Calculated properties

anatase (TiO₂) by GFN1-xTB (tight binding) -> total energy with respect to the P6422 structure -50.66 meV atom⁻¹